With DFT-r2SCAN, we obtain for PrAg4Zn (F-43m) a formation energy of -0.14 eV/atom.
Calculations on zinc phosphorus triselenide (Zn2P2Se6) (R-3) with r²SCANh yield a formation energy of -0.42 eV/atom.
With r²SCAN+rVV10, we obtain for AgScSe2 (P-3m1) a formation energy of -1.28 eV/atom.
With DFT-PBE, we obtain for the potassium copper vanadium selenide KCu2VSe4 (Ama2) a formation energy of -0.70 eV/atom.
Calculations on CH3B3O3 (I212121) with DFT-PBE yield a formation energy of -1.22 eV/atom.
Calculations on MnCr2O5 (C2/c) with DFT-r2SCAN yield a formation energy of -2.24 eV/atom.
Calculations on the Pu-In compound PuIn3 (Pm-3m) with DFT-r2SCAN yield a formation energy of -0.43 eV/atom.
With DFT-r2SCAN, we obtain for Sr2HgCd (P4/mmm) a formation energy of -0.46 eV/atom.
Calculations on ST12 germanium with DFT-r2SCAN yield a formation energy of 0.18 eV/atom.
With DFT-r2SCAN, we obtain for the niobium molybdenum oxide NbMoO5 (P-1) a formation energy of -2.45 eV/atom.
Calculations on the copper iron fluoride CuFeF5 (P-1) with DFT-PBE yield a formation energy of -1.85 eV/atom.
Calculations on NaZnP (P4/nmm) with DFT-HSE06 yield a formation energy of -0.49 eV/atom.
Calculations on Ni3Cr2O6 (C2/m) with r²SCAN+U yield a formation energy of -1.69 eV/atom.
Experimentally, LiReO4 (phase not stated) has a formation enthalpy of -1060.4 kJ/mol (298.15 K). With DFT-PBE, we obtain for LiReO4 (F-43m) a formation energy of -1.93 eV/atom.
Calculations on the W-Co-Ni compound WCo2Ni (Ama2) with DFT-r2SCAN yield a formation energy of 0.04 eV/atom.
Calculations on Ga2CrAsTe3 (P3m1) with r²SCAN+rVV10 yield a formation energy of -0.42 eV/atom.
With DFT-r2SCAN, we obtain for Nb2RhB2H (P4/mbm) a formation energy of -0.56 eV/atom.
When MnF2 (P42/mnm) is measured, the formation enthalpy is -803 kJ/mol (298 K). Calculations on manganese(II) fluoride (MnF2) (Pnma) with r²SCAN+U+rVV10 yield a formation energy of -2.88 eV/atom.
With DFT-r2SCAN, we obtain for gadolinium oxyhydride (GdHO) (F-43m) a formation energy of -2.41 eV/atom.
Calculations on the Zr-Nb-Ga-Al compound Zr3Nb2GaAl3 (P-3m1) with DFT-r2SCAN yield a formation energy of -0.39 eV/atom.
Calculations on the cesium rubidium technetium iodide CsRbTc2I6 (Fm-3m) with r²SCAN+rVV10 yield a formation energy of -0.62 eV/atom.
With r²SCAN+rVV10, we obtain for Rb2TeSe2 (Cmc21) a formation energy of -0.99 eV/atom.
With DFT-r2SCAN, we obtain for the sodium radium osmium oxide NaRa2OsO6 (R-3m) a formation energy of -2.11 eV/atom.
With HSEsol, we obtain for the magnesium sulfide MgS2 (P-421m) a formation energy of -0.90 eV/atom.